First-principles data

At the HSE06 level, the (010) surface of GdScO3 [P21/m] (7.7 Å film) shows a largest local magnetic moment (spin contribution) of 6.920 μ_B. According to PET-OMAD-S (machine-learned potential), tetragonal Al4CuMo [P4/mmm] has a mean atomic volume of 17 Å3/atom.